GGA-PBEsol run on Sr₂NbTiO₆ in No. 123, at 2 GPa finished: volumetric change = -1.045 %
GGA-PBEsol run on ordered Hf₀.₈Zr₀.₂N in No. 166, at 3 GPa finished: volumetric change = -1.018 %
r²SCAN run on Pb5C3Ge2 in P3m1, at 3 GPa finished: volumetric change = -6.165 %
GGA-PBEsol run on Na2La2Ti3O10 in I4/mmm, at 4 GPa finished: volumetric change = -2.831 %